Within r2SCAN+rVV10, RuCo2Sb4 (#139) (remark: the magnetic order is undecided) is found to have a net magnetic moment of 0.07 μB per atom.
Within DFT (r2SCAN), MoY (#14) (remark: the magnetic order is undecided) is found to have a net magnetic moment of 0.08 μB per atom.
Ni2La4SrN5 (#139) was studied in DFT (r2SCAN) (remark: the magnetic order is undecided), where its net magnetic moment equals 0.08 μB per atom.
InAsSe3 (R-3m) was studied in r2SCAN+rVV10, where its net magnetic moment equals 0.00 μB per atom.
Within r2SCAN+rVV10, rucklidgeite (Bi2PbTe4) (#166) is found to have a net magnetic moment of 0.00 μB per atom.
Within DFT (r2SCAN), AlFe2Lu3Si2 (#63) (remark: the magnetic order is undecided) is found to have a net magnetic moment of 0.00 μB per atom.
Within r2SCAN+U, Au2Mn2O5 (#12) (remark: the magnetic order is undecided) is found to have a net magnetic moment of 0.69 μB per atom.
Within DFT (r2SCAN), Ta2NbFe4Al (P4/mmm) is found to have a net magnetic moment of 0.00 μB per atom.
Within r2SCAN+rVV10, ScSbSe2 (Pm) is found to have a net magnetic moment of 0.00 μB per atom.
Within DFT (r2SCAN), Cu2Zr2O5 (Immm) is found to have a net magnetic moment of 0.00 μB per atom.
Within r2SCAN+rVV10, AgLi2As (#63) is found to have a net magnetic moment of 0.00 μB per atom.
W2SiO6 (#4) was studied in DFT (r2SCAN), where its net magnetic moment equals 0.00 μB per atom.